{"compound": "CuGe₂As₃", "space_group": "#9", "method": "r2SCAN", "density [g/cm³]": 5.462, "mean distance to the nearest neighbour [Å]": 2.373, "lattice constant a [Å]": 6.846, "lattice constant b [Å]": 11.89, "lattice constant c [Å]": 6.861, "β of the conventional cell [°]": 109.2}
{"compound": "In₃AsSb₂", "space_group": "#186", "method": "r2SCAN", "density [g/cm³]": 5.565, "mean distance to the nearest neighbour [Å]": 2.742, "lattice constant a [Å]": 4.521, "lattice constant c [Å]": 22.35, "mean distance from the In site to its 4 nearest neighbours [Å]": 2.778}
{"compound": "ordered Sr₀.₅Ca₀.₅", "space_group": "#166", "method": "r2SCAN", "density [g/cm³]": 2.132, "mean distance to the nearest neighbour [Å]": 4.121, "lattice constant a [Å]": 4.134, "lattice constant c [Å]": 20.15, "mean distance from the Sr site to its 12 nearest neighbours [Å]": 4.127}
{"compound": "VZr₃CN", "space_group": "#44", "method": "r2SCAN", "density [g/cm³]": 6.281, "mean distance to the nearest neighbour [Å]": 2.149, "lattice constant a [Å]": 4.250, "lattice constant b [Å]": 4.649, "lattice constant c [Å]": 9.382, "mean distance from the Zr site to its 3 nearest neighbours [Å]": 2.248}
{"compound": "SnAg₂Sb", "space_group": "#225", "method": "PBEsol", "density [g/cm³]": 8.779, "mean distance to the nearest neighbour [Å]": 3.037, "lattice constant a [Å]": 7.015, "mean distance from the Ag site to its 6 nearest neighbours [Å]": 3.037}
{"compound": "Al₂CuPS₂", "space_group": "#119", "method": "r2SCAN", "density [g/cm³]": 3.084, "mean distance to the nearest neighbour [Å]": 2.305, "lattice constant a [Å]": 3.778, "lattice constant c [Å]": 16.04, "mean distance from the Al site to its 4 nearest neighbours [Å]": 2.320}
{"compound": "In₄PNSb₂", "space_group": "#38", "method": "r2SCAN", "density [g/cm³]": 5.740, "mean distance to the nearest neighbour [Å]": 2.452, "lattice constant a [Å]": 4.177, "lattice constant b [Å]": 8.480, "lattice constant c [Å]": 12.21, "mean distance from the N site to its 4 nearest neighbours [Å]": 2.301}
{"compound": "Sc2O", "space_group": "P63mc", "method": "r2SCAN", "density [g/cm³]": 3.765, "mean distance to the nearest neighbour [Å]": 2.226, "lattice constant a [Å]": 3.218, "lattice constant c [Å]": 10.42, "mean distance from the O site to its 6 nearest neighbours [Å]": 2.228}
{"compound": "InZr₈", "space_group": "#139", "method": "r2SCAN", "density [g/cm³]": 6.772, "mean distance to the nearest neighbour [Å]": 3.164, "lattice constant a [Å]": 9.755, "lattice constant c [Å]": 4.353, "mean distance from the Zr site to its 12 nearest neighbours [Å]": 3.195}
{"compound": "SnHfS₄", "space_group": "#164", "system": "superlattice period 1 + 1", "method": "r2SCAN+D3(BJ)", "density [g/cm³]": 5.193, "mean distance to the nearest neighbour [Å]": 2.554, "lattice constant a [Å]": 3.644, "lattice constant c [Å]": 11.83, "mean distance from Hf to its 6 nearest neighbours [Å]": 2.544, "mean distance from Sn to its 6 nearest neighbours [Å]": 2.565}
{"compound": "PtTa₅", "space_group": "#65", "method": "PBEsol", "density [g/cm³]": 17.84, "mean distance to the nearest neighbour [Å]": 2.780, "lattice constant a [Å]": 4.584, "lattice constant b [Å]": 13.46, "lattice constant c [Å]": 3.318, "mean distance from the Ta site to its 12 nearest neighbours [Å]": 2.943}
{"compound": "PbZrO₄", "space_group": "#119", "method": "r2SCAN", "density [g/cm³]": 6.579, "mean distance to the nearest neighbour [Å]": 2.103, "mean distance from Pb to its 6 nearest neighbours [Å]": 2.167, "mean distance from Zr to its 6 nearest neighbours [Å]": 2.114}
{"compound": "Ca2RuH6", "space_group": "Fm-3m", "method": "PBEsol", "density [g/cm³]": 3.440, "mean distance to the nearest neighbour [Å]": 1.886, "lattice constant a [Å]": 7.124, "mean distance from the Ca site to its 12 nearest neighbours [Å]": 2.520, "observed": "density = 3.32 g/cm³ (fluorite-type metal lattice), a = 7.24 Å (fluorite-type metal lattice, X-ray powder diffraction)"}
{"compound": "BaSbO3", "space_group": "C2/m", "method": "r2SCAN", "density [g/cm³]": 6.683, "mean distance to the nearest neighbour [Å]": 2.194, "lattice constant a [Å]": 10.38, "lattice constant b [Å]": 5.992, "lattice constant c [Å]": 6.014, "β of the conventional cell [°]": 125.3}
{"compound": "Au₂Mo₃", "space_group": "#139", "method": "r2SCAN", "density [g/cm³]": 13.78, "mean distance to the nearest neighbour [Å]": 2.704, "lattice constant a [Å]": 3.345, "lattice constant c [Å]": 14.68, "mean distance from the Mo site to its 14 nearest neighbours [Å]": 2.939}
{"compound": "Ni₂Pt₃RuW₂", "space_group": "#69", "method": "r2SCAN", "density [g/cm³]": 17.42, "mean distance to the nearest neighbour [Å]": 2.666, "lattice constant a [Å]": 7.538, "lattice constant b [Å]": 7.543, "lattice constant c [Å]": 7.857, "mean distance from Ru to its 12 nearest neighbours [Å]": 2.704}
{"compound": "PbAl₂Fe₃", "space_group": "#187", "method": "r2SCAN", "density [g/cm³]": 7.214, "mean distance to the nearest neighbour [Å]": 2.521, "lattice constant a [Å]": 5.077, "lattice constant c [Å]": 4.421, "mean distance from the Al site to its 6 nearest neighbours [Å]": 2.578}
{"compound": "Ni₂Co₄ScLaC₂", "space_group": "#139", "method": "r2SCAN", "density [g/cm³]": 7.854, "mean distance to the nearest neighbour [Å]": 2.098, "lattice constant a [Å]": 5.436, "lattice constant c [Å]": 8.028, "mean distance from Sc to its 12 nearest neighbours [Å]": 2.759, "mean distance from La to its 12 nearest neighbours [Å]": 2.759}
{"compound": "PtNiTa₁₀", "space_group": "#12", "method": "r2SCAN", "density [g/cm³]": 16.68, "mean distance to the nearest neighbour [Å]": 2.759, "lattice constant a [Å]": 6.657, "lattice constant b [Å]": 9.177, "lattice constant c [Å]": 6.924, "β of the conventional cell [°]": 103.7}
{"compound": "YLi₂SbTe₃Se", "space_group": "#6", "method": "r2SCAN", "density [g/cm³]": 5.127, "mean distance to the nearest neighbour [Å]": 2.820, "lattice constant a [Å]": 7.511, "lattice constant b [Å]": 4.229, "lattice constant c [Å]": 7.531, "β of the conventional cell [°]": 111.7}
{"compound": "CaRhAlSi2", "space_group": "I-4m2", "method": "r2SCAN", "density [g/cm³]": 4.433, "mean distance to the nearest neighbour [Å]": 2.560, "lattice constant a [Å]": 3.992, "lattice constant c [Å]": 10.63, "mean distance from the Rh site to its 4 nearest neighbours [Å]": 2.473}
{"compound": "TaTi3CN", "space_group": "Cm", "method": "r2SCAN", "density [g/cm³]": 7.456, "mean distance to the nearest neighbour [Å]": 2.091, "lattice constant a [Å]": 9.756, "lattice constant b [Å]": 3.043, "lattice constant c [Å]": 5.322, "β of the conventional cell [°]": 98.79}
{"compound": "ZnBeS₂", "space_group": "#31", "method": "HSE06", "density [g/cm³]": 3.396, "mean distance to the nearest neighbour [Å]": 2.154, "lattice constant a [Å]": 3.617, "lattice constant b [Å]": 7.296, "lattice constant c [Å]": 5.133, "mean distance from the Be site to its 4 nearest neighbours [Å]": 2.134}
{"compound": "Ge4SiC3", "space_group": "P3m1", "method": "r2SCAN", "density [g/cm³]": 5.040, "mean distance to the nearest neighbour [Å]": 1.912, "lattice constant a [Å]": 3.100, "lattice constant c [Å]": 14.04, "mean distance from the Si site to its 3 nearest neighbours [Å]": 1.875}